Within LAK ΔSCF on r2SCAN geometries, an In atom (neighbours O at 2.05, 2.07, 2.08 and 2.13 Å; nearest metal In at 3.19 Å; 2.28 Å from the defect) at an O vacancy (charge +2; the missing O was bonded to 4 In; nearest metals In at 2.3 Å, In at 2.5 Å, In at 2.5 Å, In at 3.1 Å and In at 3.6 Å) in amorphous In-Ga-Zn oxide (In:Ga:Zn = 10:1:1) (remark: not checked against measurements; a learned potential made the glass; without the cell's charged background, about 0.2 eV higher per unit of positive charge) is found to have a core-electron binding energy shift ΔCEBE of In 3d from the In mean in the defect-free film of 0.67 eV. The Li–F complex (Li(Zn)–F(i)) in IGZO in No. 10 (Ga and Zn ordered in rows, charge -1, spin 1/2, about C1 symmetry, nucleus: O with 1 Ga at 1.86 Å and 2 Zn at 1.98 to 2.03 Å, 2.31 Å from the atom with the most spin) was studied in PBEsol on HSE06 geometries, where its isotropic hyperfine interaction with the oxygen-17 nucleus equals -41.7 MHz, its A_dip(¹⁷O) (A∥ = A_iso + 2A_dip) equals -38.4 MHz, its e²qQ/h for ¹⁷O equals 3.73 MHz and its spin density integrated over the atom's Voronoi cell equals 0.239 electrons. Within optB88-vdW//rev-vdW-DF2, the reaction Ru(CH2CHCH2)2(cod)* + O* → Ru(CH2CHCH2)(CH2CHCH)(cod)* + OH* on Ru(0001) precovered with 7.5 O per nm² (1.59 nm² cell, cod: 1,5-cyclooctadiene) (remark: the same calculation in rev-vdW-DF2 missed its lab check on clean surfaces' barriers) is found to have a ΔE‡ from the separately adsorbed reactants of 1.38 eV. Within optB88-vdW on rev-vdW-DF2 geometries, an ordered monolayer of C6H6O (R-OH → RO* + H*, R = phenyl, H* on a surface anion) on alpha-phase Al2O3 with a clean exposed (1-102) plane (coverage 4.11 molecules nm⁻², 2 per surface cell) (remark: this kind of calculation missed its lab check; such changes were mostly too negative) is found to have a ΔWF upon coating (vacuum-level offset, band bending not included) of -0.21 eV. An O atom (of a hydroxyl; neighbours Zn at 2.04 Å (which has 4 O), Zn at 2.06 Å (4 O), In at 2.47 Å (6 O); H at 0.989 Å; 0.99 Å from the defect) at interstitial H (charge +1; as a hydroxyl; nearest metals Zn at 2.4 Å, Zn at 2.4 Å, Zn at 2.5 Å, In at 2.7 Å and Zn at 2.7 Å) in amorphous In-Zn oxide (In:Zn = 1:5) was studied in r2SCAN with half a core hole (remark: such values missed their lab check; a learned potential made the glass), where its O K-edge XANES onset shift (same atom, with defect minus without) equals 1.87 eV and its E_centroid(with defect) − E_centroid(without defect) for the same atom's O K-edge absorption equals 1.47 eV. Within DFT-r2SCAN, an O atom (bonded to 2 In and 1 Ga; 2.84 Å from the defect) at an O vacancy holding one H (charge -1; as H on metal; the missing O was bonded to 2 In and 2 Ga; nearest metals Ga at 1.6 Å, Ga at 1.7 Å, In at 2.5 Å, In at 2.9 Å and In at 3.5 Å) in amorphous multicomponent oxide with In, Ga and Zn cations in a mole ratio of 3:2:1 (remark: such values missed their lab check; a learned potential made the glass; metals trap two of the electrons, and in HSE06 such forms are almost never as stable as charge +1; includes a lasting rearrangement of the glass) is found to have a NQCC C_Q for ¹⁷O of 3.61 MHz and a η_Q of 0.36. gaseous SiH3(CH2SiMe3) (name: (trimethylsilylmethyl)silane) was studied in G0W0@ωB97X-D3(BJ)//ωB97X-D3(BJ), where its vertical ionization energy from occupied level 1 (counted from the HOMO, degenerate levels as one) equals 10.5 eV, its vertical ionization energy from occupied level 2 (counted from the HOMO, degenerate levels as one) equals 10.9 eV, its vertical ionization energy from occupied level 3 (counted from the HOMO, degenerate levels as one) equals 12.0 eV, its vertical ionization energy from occupied level 4 (counted from the HOMO, degenerate levels as one) equals 12.1 eV, its vertical ionization energy from occupied level 5 (counted from the HOMO, degenerate levels as one) equals 12.6 eV and its vertical ionization energy from occupied level 6 (counted from the HOMO, degenerate levels as one) equals 13.6 eV. the aqueous cleavage of the Si-O bond of Si(OH)2-O in the ring Si(OH)2O(Si(OH)2O) (a cluster model of strained SiO2) by water (helped by H3PO4) (3 extra explicit H2O, [etchant] = 1 M, associative pathway) was studied in ωB97M-V/C-PCM//B3LYP-D4 (remark: this method missed its lab check), where its relative free energy of the second transition structure (H transfer) at 25 °C, with the sum of the isolated reactants set to zero equals 31.8 kJ mol⁻¹ and its relative Gibbs energy of the adduct INT2 (25 °C, separated reactants as zero) equals 24.5 kJ mol⁻¹. Within HSE06-D3(BJ)//r2SCAN+rVV10 with a CCSD(T) cluster correction, the etch step (*O)3Si(OH) + HF(g) + H2O(g) → (*O)3SiF + H2O(g) + H2O(g) (HF replacing OH, with H2O as the proton's relay) on amorphous SiO2 surface with 1.4 free OH/nm² (Si center with Si-O distances of 1.62, 1.63, 1.65 and 1.66 Å before reaction, 1.62 Å bond cleaved, 1.45 nm² simulation cell) (remark: r2SCAN+rVV10 missed its lab check on barriers; one patch of a glass that a learned potential made; one site of one small amorphous model; the surface is metastable, as it has a lower form) is found to have an activation energy E_a with respect to the adsorbed reactant state of 0.81 eV, a barrier height relative to the separated reactants of -0.34 eV, a reverse activation barrier with respect to the adsorbed final state of 0.71 eV and an overall energy barrier (largest increase from any state to a subsequent one, including desorption) of 0.81 eV. Within PBEsol ΔSCF on r2SCAN+rVV10 geometries, a surface Ti atom (bonded to 5 N, and to C of the adsorbate; 0.1 Å above the adsorbate-free surface's top heavy atom) beside intact adsorbed CH3 on clean (100) surface of TiN (coverage 0.86 × 10¹⁴ cm⁻²) (remark: its lab check passed, but had no case like this) is found to have a Ti 2p3/2 core-level shift with respect to the substrate line of 0.27 eV. A Zn atom (bonded to 4 O; 3.35 Å from the defect) at interstitial H (charge -1; as H on metal; nearest metals Zn at 1.7 Å, Ga at 1.8 Å, Zn at 2.2 Å, Zn at 3.0 Å and Zn at 3.1 Å) in amorphous Ga-Zn mixed oxide with a molar Ga-to-Zn ratio of 1:5 was studied in LAK on r2SCAN geometries (remark: such values missed their lab check; a learned potential made the glass; usually not the lowest form at this charge), where its zinc-67 quadrupolar coupling C_Q equals 12.5 MHz. Within rev-vdW-DF2//r2SCAN+rVV10, the reaction Sr* + 2 F* + iPrOH(g) → Sr vacancy + SrF(OiPr)(g) + HF(g) at a top Sr atom (originally bonded to 7 F) on (111) facet of SrF2 (periodic surface cell, 1.29 nm² in area) (remark: r2SCAN+rVV10 missed its lab check on which materials etch) is found to have an overall energy of reaction per atom etched of 6.90 eV. Within r2SCAN+rVV10, the band of the antisymmetric N-C stretch of CH3 bonded to N (mixed with the rock of CH3 bonded to N; the lower in wavenumber of 2 such; one mode per cell) at the reacting site after the step SiMe3(NMe2) → SiMe3* + NMe2* on pristine Cu(111) slab (computational cell 0.9 nm² in area) (remark: such values missed their lab check in r2SCAN+rVV10; the product may have lower forms) is found to have a harmonic normal-mode frequency of 1038 cm^-1 and a harmonic vibrational frequency upon H-to-D isotopic substitution of 812 cm^-1. An H atom (of a hydroxyl; nearest O at 0.967 and 2.26 Å; its O has In at 2.28 Å (which has 7 O), In at 2.35 Å (6 O), In at 2.58 Å (4 O)) at interstitial H (charge -1; as a hydroxyl; nearest metals In at 2.6 Å, In at 2.7 Å, In at 2.7 Å, In at 2.9 Å and In at 2.9 Å) in a-In2O3 was studied in LAK on r2SCAN geometries (remark: such values missed their lab check, which had only other elements; a learned potential made the glass; metals trap two of the electrons, and in HSE06 such forms are almost never as stable as charge +1; includes a lasting rearrangement of the glass), where its ²H quadrupole coupling constant C_Q equals 0.301 MHz and its η_Q equals 0.03. Within r2SCAN molecular dynamics, one impact of a neutral 25 eV Ar atom on hydroxylated monoclinic HfO2(001), 7.6 bridging OH groups per square nanometre (incident along the normal, aimed at a point 0.1 Å from the highest Hf atom, on a line that passes 1.83 Å from O at the top and 1.78 Å from O 0.3 Å below the top, slab at 0 K, depths below the host's highest atom, negative above it) (remark: one trajectory, not a mean) is found to have a projectile depth d(t = 1.2 fs) of -3.20 Å, a projectile depth d(t = 7.1 fs) of -2.55 Å, a projectile depth d(t = 13 fs) of -1.90 Å, a projectile depth d(t = 18.9 fs) of -1.26 Å, a projectile depth d(t = 26.3 fs) of -0.55 Å and a projectile depth d(t = 30.5 fs) of -0.33 Å. Re(i) migration in trimolybdenum silicide in No. 223 was studied in PBEsol on r2SCAN geometries (remark: not checked against measurements), where its migration barrier in all three dimensions equals 1.59 eV, its formation energy of the highest transition state for Re migration, referenced to bulk Re equals 8.89 eV, its true interstitial energy above the ground-state configuration on a host lattice site equals 0.46 eV and its diffusion barrier between interstitial sites, excluding paths that rest on a host atom's site equals 1.14 eV.